DFT results

formula; space group; system; theory; remark; result; expt.
tetragonal silver gallium telluride; I-42d, tetragonal; -; r²SCAN; -; heat of formation -0.34 eV atom⁻¹; formation enthalpy -119.6 kJ/mol (298 K, EMF)
Cs2NaAsBr6; Fm-3m; -; r²SCAN+rVV10; -; "crystal density 4.22 g/cm3; ΔE vs. competing phases 25 meV/atom; cohesive energy (E_coh) 2.87 eV atom⁻¹"; -
hexagonal barium oxychloride; P63mc, hexagonal; -; r²SCAN+rVV10; without LO-TO splitting; highest Γ-point phonon frequency 342 1/cm; -
trigonal Al2BaLi6; P-3m1, trigonal; -; r²SCAN; -; volume per atom 23.6 Å3/atom; -
orthorhombic Zn2NBr; Pna21, orthorhombic; -; r²SCAN, of the electrons alone, at long wavelengths; -; "linear birefringence 0.064; optical refractive index 2.221"; -
PbZrCl2; P-3m1; -; r²SCAN+rVV10; -; "plasma energy (minimum over polarisation directions) 0.01 eV; integrated solar absorptance A_sol of an optically flat surface 50 %; plasmonic figure of merit −ε′/ε″ at 1550 nm 5.09; reflectivity at 1550 nm 74 %; polarised reflectance contrast ΔR at 1550 nm 65 points"; -
Li3NbOCl5; P2/m; -; r²SCAN+rVV10; -; volume per atom 18.4 Å3/atom; -
triclinic magnesium chlorite; P-1, triclinic; -; HSE06, on the structure from r²SCAN+rVV10, of the electrons alone, at long wavelengths; -; "refractive index n (HSE06) 1.666; HSE06 birefringence 0.305"; -
tetragonal BiSrI; P4/nmm, tetragonal; -; rev-vdW-DF2; -; heat of formation -1.23 eV atom⁻¹; -
hexagonal Al3Ni2Ca; P6/mmm, hexagonal; -; r²SCAN+rVV10; -; "Ca EFG Vzz 2.60 10²¹ V/m²; ηQ(Ca) 0.00; ⁴³Ca NQR frequency (±5/2 ↔ ±7/2) 0.55 MHz; ⁴³Ca quadrupolar coupling constant 2.57 MHz"; -
monoclinic Al2Th2C3; C2/m, monoclinic; wavelength: 633, thickness: 10; r²SCAN, for the best-conducting or the mean polarisation; -; energy of the lowest-lying plasmon mode for the most conducting or the mean polarization 16.55 eV; -
orthorhombic LiHCl2; Pmn21, orthorhombic; -; r²SCANh; -; "calculated minimum vertical gap between the valence and conduction bands 7.52 eV; crystal density 1.91 g/cm3"; -
YbZnSi; P63/mmc; -; r²SCAN; -; volume per atom 19.4 Å3/atom; -
Cr6IrSi; Pm-3; -; DFT-LDA; -; "TDDFT absorption depth at 30.4 nm 32.1 nm; TDDFT absorption depth at 58.4 nm 7.8 nm; TDDFT reflectance at 30.4 nm 0.27 %; TDDFT reflectance at 58.4 nm 22.4 %"; -
Pd7Be; R3; -; r²SCAN; -; volume per atom 14.4 Å3/atom; -
HgInSbTe; Pmm2; -; PBEsol, quasi-harmonic to first order; -; "orientationally averaged linear TEC α at T = 300 K (GGA-PBEsol) 6.5 ppm/°C; DFT-PBEsol average linear TEC in the range 300–1000 K 6.8 ppm/°C; PBEsol Grüneisen parameter γ at 300 K 0.67; (∂P/∂T)_V at 300 K from PBEsol 0.77 MPa/K"; -